crystal	case	method	remark	Hubbard U of the defect level, U_eff, with q = +2 as the middle charge state [eV]	Hubbard U of the defect level, U_eff, with q = +1 as the middle charge state [eV]
As vacancy near the As-terminated GaAs(001)/Al2O3 interface	3.6 Å into the GaAs from interface 1, the upper As-terminated (001) face of GaAs against Al2O3, at a site bonded to 4 Ga	HISS	one site in one model; includes a wider rearrangement of the stack; the defect moves or rebonds away from this site; the same calculation in HSE06 missed its lab check	-0.69	1.19